Computed values

Formula  Space group  Case  Method  Remark  Result
Fe$_5$Ge$_2$  No. 72  -  HSE06  -  density of states within about 0.4 eV of the Fermi level 0.362 states/eV per atom; spin polarisation near the Fermi level -33.34 %; largest spin moment on one atom 2.927 μB
TaNb$_6$MoC$_4$  No. 156  -  PBEsol  -  density of states within about 0.4 eV of the Fermi level 0.462 states/eV per atom
Mo5Ni6Al  Immm  on the lattice of Fe5Ni6Al  r2SCAN  -  density of states within about 0.4 eV of the Fermi level 0.813 states/eV per atom
Co$_6$Fe$_3$Al$_2$In  No. 71  -0.75% axial strain in the [100] direction  PBEsol  -  density of states within about 0.4 eV of the Fermi level 0.500 states/eV per atom; spin polarisation near the Fermi level -11.68 %; largest spin moment on one atom 2.782 μB; energy relative to the unstrained cell 0.555 meV/atom; uniaxial stress, positive in tension -1.926 GPa
MgAu$_4$As$_2$  No. 136  -  PBEsol  -  density of states within about 0.4 eV of the Fermi level 0.224 states/eV per atom
W3MoCu2Al10  P4/mmm  +1% biaxial strain in the (001) plane, other dimensions held  PBEsol  doubtful: the average over energy may be far from the value at the Fermi level itself, and can even change the other way  density of states within about 0.4 eV of the Fermi level 0.190 states/eV per atom
Hf2Ni4ZnGa  P-3m1  -  r2SCAN  -  density of states within about 0.4 eV of the Fermi level 0.557 states/eV per atom
LuFeSi  No. 62  in the unit cell of ScFeSi  WC  -  density of states within about 0.4 eV of the Fermi level 0.930 states/eV per atom
RuPd3Ir2Si3  Amm2  -  PBEsol  -  density of states within about 0.4 eV of the Fermi level 0.677 states/eV per atom
PbSn$_4$ZnSe$_6$  No. 10  -  r2SCAN  -  density of states within about 0.4 eV of the Fermi level 0.070 states/eV per atom
Lu$_2$Co$_3$NiSi$_4$  No. 72  Ibam site ordering, fraction of unlike pairs = 50%  BEEF-vdW  -  density of states within about 0.4 eV of the Fermi level 0.648 states/eV per atom
Ni5Ag3In4  P3m1  -  r2SCAN  -  density of states within about 0.4 eV of the Fermi level 0.581 states/eV per atom
Fe$_4$B$_3$  No. 15  under +4.5% shear between [001] and [010]  r2SCAN+rVV10  -  density of states within about 0.4 eV of the Fermi level 0.474 states/eV per atom; spin polarisation near the Fermi level -28.50 %; largest spin moment on one atom 2.239 μB
Co$_{12}$Ag$_3$Pd  No. 187  -  PBEsol  -  density of states within about 0.4 eV of the Fermi level 0.980 states/eV per atom; spin polarisation near the Fermi level -60.46 %; largest spin moment on one atom 1.643 μB
ordered ScHf$_3$As$_{0.5}$P$_{1.5}$  No. 38  -  PBEsol  -  density of states within about 0.4 eV of the Fermi level 0.615 states/eV per atom
Zr$_3$TaNb$_8$  No. 160  biaxial ε$_∥$ = +0.5%, (10$\bar{1}$0) plane  PBEsol  -  density of states within about 0.4 eV of the Fermi level 1.426 states/eV per atom; energy relative to the unstrained cell 0.513 meV/atom; mean in-plane stress, positive in tension 0.831 GPa